First-principles data

## CaCrO₈P₂Sr (P1̄)
r2SCAN+U results
V_zz(Sr): 3.11 ×10²¹ V/m²
quadrupole asymmetry parameter for strontium: 0.56
Sr NQCC (absolute value): 23.0 MHz
highest ν_NQR(Sr): 3.73 MHz
V_zz(Ca): -1.58 ×10²¹ V/m²
quadrupole asymmetry parameter for calcium: 0.34